## one He atom on free-standing monolayer h-BN with a ten-atom hole (two fused rings) whose 8 rim atoms each carry one H, at the saddle point for crossing the sheet, with one of the relaxed defect's two inequivalent sides defined as upper
r2SCAN+rVV10 results
remark: within the noise
ν_imag along the path (sheet atoms frozen): 93 cm⁻¹

## O2/graphene (one molecule, free-standing sheet, one C6 ring missing, 6 rim C replaced by N), at the TS for diffusion through the layer
r2SCAN+rVV10 results
remark: within the noise
ν_imag along the path (sheet atoms frozen): 34 cm⁻¹

## one Ne atom on free-standing monolayer h-BN with a six-atom hole (one ring) whose 6 rim atoms each carry one H, at the transition state for passing through
r2SCAN+rVV10 results
remark: within the noise
ν_imag along the path (sheet atoms frozen): 72 cm⁻¹